Computed values

Formula  Symmetry  System  Functional  Density of electronic states g(E) within roughly 0.2 eV on either side of the Fermi level [states/eV per atom]  Near-E_F spin polarization [%]  Highest spin moment of any atom [μ_B]
(100) BaMn₂Ge₂ surface  I4/mmm  8.1 Å thick film  r2SCAN meta-GGA  0.411  43.39  3.281